{"formula": "ordered WS0.5SeTe0.5", "sg": "P3m1", "case": "P3m1-ordered, unlike-pair fraction 5%", "xc": "rev-vdW-DF2", "heat of formation [eV/atom]": -0.48}